{"compound": "CaAg₄MgO₄", "space_group": "C222₁", "method": "DFT-r2SCAN", "calculated least direct gap [eV]": 1.23}